When aqueous [MoO2(C2O4)(OH)(H2O)]⁻ (octahedral, singlet, ligand bound by 2 carboxyl O; ligand, in any protonation state: oxalate) is calculated with B3LYP-D4/C-PCM with 12 explicit outer waters, the mean length of the Mo–O bonds to the ligand's carboxyl donors is 2.108 Å, the mean Mo–oxo bond distance is 1.716 Å, the average Mo–OH bond length is 1.892 Å, the average molybdenum–water bond length is 2.363 Å, the number of hydrogen bonds accepted from the solute by outer-shell water molecules is 3 and the number of H-bonds accepted from outer-shell waters is 7.

When the aqueous [MoO₃(C₂H₃O₂)(H₂O)]⁻ ion (octahedral, singlet, ligand bound by 2 carboxyl O; ligand, in any protonation state: acetate) is calculated with B3LYP-D4/C-PCM with 12 explicit outer waters, the mean length of the Mo–O bonds to the ligand's carboxyl donors is 2.309 Å, the mean Mo–oxo bond distance is 1.738 Å, the average molybdenum–water bond length is 2.270 Å, the number of hydrogen bonds accepted from the solute by outer-shell water molecules is 2 and the number of H-bonds accepted from outer-shell waters is 7.